DFT results

Co at the fcc Ir Σ5 (210)[001] symmetric tilt GB, substituting for Ir 1.2 Å from the boundary plane, one solute atom per 0.83 nm² by r2SCAN meta-GGA (remark: this method missed its lab check) -> E_seg relative to a substitutional site in bulk Ir (negative if bound) -0.21 eV